Calculated properties

[rev-vdW-DF2] monoclinic Bi6S4Se2Te3 (No. 8): mean distance between the bismuth site and the 6 closest atoms = 2.980 Å